Task: estimate the r2SCAN result for NiAs-type IrSn.
Answer: plasma frequency anisotropy ωp,mid/ωp,max along the principal axes 1, α_sol (flat surface) 39 %, T_vis (daylight, 10 nm thick film) 31 %, −ε1/ε2 at 633 nm 0.51, reflectance at 633 nm 59 % and 633 nm reflectivity contrast between light polarizations 29 points

Task: estimate the r2SCAN result for Sr2Cu3Ga5 (Ibam).
Answer: plasma frequency anisotropy ωp,mid/ωp,max along the principal axes 0.97, α_sol (flat surface) 31 %, T_vis (daylight, 10 nm thick film) 30 %, −ε1/ε2 at 633 nm 0.77, reflectance at 633 nm 69 % and 633 nm reflectivity contrast between light polarizations 3 points

Task: estimate the r²SCAN+rVV10 result for Ag3TeSe4 (Cmmm, No. 65).
Answer: plasma frequency anisotropy ωp,mid/ωp,max along the principal axes 0.97, α_sol (flat surface) 37 %, T_vis (daylight, 10 nm thick film) 19 %, −ε1/ε2 at 633 nm 0.19, reflectance at 633 nm 62 % and 633 nm reflectivity contrast between light polarizations 9 points

Task: estimate the r2SCAN result for ZrCoP (Pnma) (remark: only rough, in a semimetal).
Answer: plasma frequency anisotropy ωp,mid/ωp,max along the principal axes 0.90

Q: What does r2SCAN give for Fe9Co7 (Pm-3m, No. 221)?
A: The plasma frequency anisotropy ωp,mid/ωp,max along the principal axes is 1, the α_sol (flat surface) is 38 %, the T_vis (daylight, 10 nm thick film) is 24 %, the −ε1/ε2 at 633 nm is 0.04, the reflectance at 633 nm is 54 % and the 633 nm reflectivity contrast between light polarizations is 0 points.

Task: estimate the r2SCAN result for CaCu2 (Fd-3m, No. 227).
Answer: plasma frequency anisotropy ωp,mid/ωp,max along the principal axes 1, α_sol (flat surface) 25 %, T_vis (daylight, 10 nm thick film) 48 %, −ε1/ε2 at 633 nm 1.34, reflectance at 633 nm 71 % and 633 nm reflectivity contrast between light polarizations 0 points

Q: What does r2SCAN give for PuIn (P4/mmm, No. 123)?
A: The plasma frequency anisotropy ωp,mid/ωp,max along the principal axes is 1, the α_sol (flat surface) is 39 %, the T_vis (daylight, 10 nm thick film) is 22 %, the −ε1/ε2 at 300 nm is 0.28, the reflectance at 300 nm is 49 % and the 300 nm reflectivity contrast between light polarizations is 12 points.

Q: What does r2SCAN give for Pd16B3 (C2/c, No. 15)?
A: The plasma frequency anisotropy ωp,mid/ωp,max along the principal axes is 0.96, the α_sol (flat surface) is 35 %, the T_vis (daylight, 10 nm thick film) is 27 %, the −ε1/ε2 at 633 nm is 0.46, the reflectance at 633 nm is 62 % and the 633 nm reflectivity contrast between light polarizations is 2 points.

Q: What does r²SCAN+rVV10 give for Sc3Mg8 (R-3m, No. 166)?
A: The plasma frequency anisotropy ωp,mid/ωp,max along the principal axes is 0.96, the α_sol (flat surface) is 36 %, the T_vis (daylight, 10 nm thick film) is 26 %, the −ε1/ε2 at 633 nm is 0.50, the reflectance at 633 nm is 64 % and the 633 nm reflectivity contrast between light polarizations is 2 points.

Q: What does r2SCAN give for HfPd (Cmcm)?
A: The plasma frequency anisotropy ωp,mid/ωp,max along the principal axes is 0.89, the α_sol (flat surface) is 42 %, the T_vis (daylight, 10 nm thick film) is 29 %, the −ε1/ε2 at 633 nm is 0.17, the reflectance at 633 nm is 54 % and the 633 nm reflectivity contrast between light polarizations is 13 points.

Q: What does r2SCAN give for Ho4Ir7Ge6 (Im-3m, No. 229)?
A: The plasma frequency anisotropy ωp,mid/ωp,max along the principal axes is 1, the α_sol (flat surface) is 54 %, the T_vis (daylight, 10 nm thick film) is 18 %, the −ε1/ε2 at 300 nm is 0.00, the reflectance at 300 nm is 46 % and the 300 nm reflectivity contrast between light polarizations is 0 points.

Task: estimate the r²SCAN+rVV10 result for Bi3MgO6 (R-3, No. 148).
Answer: plasma frequency anisotropy ωp,mid/ωp,max along the principal axes 1, α_sol (flat surface) 81 %, T_vis (daylight, 10 nm thick film) 84 %, −ε1/ε2 at 633 nm 0.00, reflectance at 633 nm 17 % and 633 nm reflectivity contrast between light polarizations 4 points

Q: What does r2SCAN give for TiVS3 (P21/m) (remark: only rough, in a semimetal)?
A: The plasma frequency anisotropy ωp,mid/ωp,max along the principal axes is 0.61.

Q: What does r2SCAN give for SmIrSb (Pnma, No. 62)?
A: The plasma frequency anisotropy ωp,mid/ωp,max along the principal axes is 0.62, the α_sol (flat surface) is 51 %, the T_vis (daylight, 10 nm thick film) is 36 %, the −ε1/ε2 at 633 nm is 0.00, the reflectance at 633 nm is 43 % and the 633 nm reflectivity contrast between light polarizations is 20 points.

Task: estimate the r²SCAN+rVV10 result for Ca2TlPb5 (Pbam).
Answer: plasma frequency anisotropy ωp,mid/ωp,max along the principal axes 1, α_sol (flat surface) 19 %, T_vis (daylight, 10 nm thick film) 22 %, −ε1/ε2 at 1550 nm 0.20, reflectance at 1550 nm 79 % and 1550 nm reflectivity contrast between light polarizations 3 points

Task: estimate the r²SCAN+D4 result for Ta4Nb3 (R-3m).
Answer: plasma frequency anisotropy ωp,mid/ωp,max along the principal axes 1, α_sol (flat surface) 31 % and 1064 nm reflectivity contrast between light polarizations 0 points